Calculated properties

| Compound | Space group | System | Theory | Remark | Work function Φ [eV] |
|---|---|---|---|---|---|
| Au₃Cu₂ | - | (001)-oriented film, thickness ≈ 13 Å, indexed as {111} in the underlying tetragonal cell, Pd substituted for the outermost Au | GGA-PBEsol | - | 4.8 |
| CaY₂Te₃ | - | (010)-oriented film, film thickness ~9 Å | HSEsol | - | 2.7 |
| Au₂AgZn(110) slab | P4/mmm, tetragonal | 4.2 Å thin film | WC | doubtful | 4.6 |
| AuAgCuIn(112̄0) slab | P3m1, trigonal | 4.5 Å thin film | HSE06 hybrid DFT | - | 4.6 |
| TaV₂N(010) slab | C2/m, monoclinic | 6.5 Å thin film | r2SCAN meta-GGA | - | 4.4 |
| FeCoNi3 | R3m | (11-20) surface, 8.6 Å film | GGA-PBEsol | - | 4.5 |
| NiCu₂Zn₃(101̄0) slab | P3̄m1, trigonal | 3.5 Å thin film | HSE06 hybrid DFT | - | 3.8 |
| MgCu2Zn4 | R-3m | (0001) surface, 6.2 Å film | r2SCAN+D3(BJ)-ATM | - | 4.2 |
| V₂CS₂ | P3̄m1, trigonal | isolated sheet, layer count 3 | rMS-RPBEl | - | 5.3 |
| CoPdNi(100) slab | C2/m, monoclinic | 21.3 Å thin film | GGA-PBEsol | - | 4.9 |
| PdAl | - | (110) film, about 10 Å thick, with In for the outermost Al | r2SCAN meta-GGA | - | 4.5 |
| Ir₈Pd(110) slab | I4/mmm, tetragonal | 11.5 Å thin film | GGA-PBEsol | - | 5.7 |
| Mg₂NbPd₃(101) slab | P4/mmm, tetragonal | 8.5 Å thin film | r2SCAN meta-GGA | - | 3.9 |
| Ti₄RhAg(110) slab | P4/mmm, tetragonal | 6.4 Å thin film | r2SCAN+rVV10 | - | 4.1 |
| Sc₄TiN₄(100) slab | I4/m, tetragonal | 3.5 Å thin film | r2SCAN meta-GGA | - | 2.4 |
| Ba₃CaMg(010) slab | Cmcm, orthorhombic | 12.1 Å thin film | HSE06 hybrid DFT | - | 2.4 |